Formula, System, Theory, Remark, Result
"NH2/NH-terminated amorphous Si3N4 (4.3 NH2/nm², 4.3 NH/nm²)", "reaction Ru(tmm)(CO)3 → Ru(tmm)(CO)2* + CO (Ru(tmm)(CO)3 = tricarbonyl(trimethylenemethane)ruthenium) at a full inhibitor layer of acetylacetone (enol) (bound by Hacac + NH2* → C5H7O2* + NH3; 3.4 per nm²), 1.16 nm² cell, gas at 10 Pa", transition-state theory on r²SCAN+rVV10, "not checked against measurements; from a constrained structure, not a true saddle; its edge-sharing tetrahedra may be unusually reactive; one patch of a glass that a learned potential made; the slab has a lower form; with estimated vibrations", "log10 of the frequency factor for reaction of the adsorbed molecule in s⁻¹ at 250 °C 13.5; log10 of the first-order rate constant for reaction of the adsorbed species, in s⁻¹, at 250 °C -47.0"
amorphous SiO2 with 4.1 OH per nm², "reaction O-[C5H15N2Si]* + MoCl5 → O-MoCl4* + [C5H15N2Si]Cl at a full inhibitor layer of tris(dimethylamino)(methyl)silane (bound by SiMe(NMe2)3 + H* → SiC5H15N2* + C2H7N; 1.4 per nm²), less one molecule per cell,, 1.45 nm² cell, gas at 10 Pa", transition-state theory on r²SCAN+rVV10, not checked against measurements; one patch of a glass that a learned potential made; the slab has a lower form; with estimated vibrations, "log10 of the frequency factor for reaction of the adsorbed molecule in s⁻¹ at 400 °C 13.2; log10 of the first-order rate constant for reaction of the adsorbed species, in s⁻¹, at 400 °C -10.0"
pristine Ru(0001), "reaction [C4H9N]H* + HfCp(NMe2)3 → [C4H9N]Hf(C5H5)(NMe2)2* + HNMe2 (HfCp(NMe2)3 = (cyclopentadienyl)tris(dimethylamido)hafnium) at a full inhibitor layer of butylamine (bound by BuNH2 → C4H10N* + ½ H2; 2.5 per nm²), 1.57 nm² cell, gas at 10 Pa", transition-state theory on r²SCAN+rVV10, not checked against measurements; an unconfirmed saddle; with estimated vibrations, "log10 of the frequency factor for reaction of the adsorbed molecule in s⁻¹ at 250 °C 8.4; log10 of the first-order rate constant for reaction of the adsorbed species, in s⁻¹, at 250 °C -3.0"
non-crystalline HfO2 with 6.7 surface OH groups per square nanometer, "reaction [C6H6N]* + MoO2Cl2 → Cl* + [C6H6N]MoO2Cl at a full inhibitor layer of aniline (bound by aniline + OH* → C6H6N* + H2O; 4.2 per nm²), 1.19 nm² cell, gas at 10 Pa", transition-state theory on r²SCAN+rVV10, not checked against measurements; an unconfirmed saddle; one patch of a glass that a learned potential made; with estimated vibrations, "log10 of the frequency factor for reaction of the adsorbed molecule in s⁻¹ at 400 °C 10.7; log10 of the first-order rate constant for reaction of the adsorbed species, in s⁻¹, at 400 °C 5.9"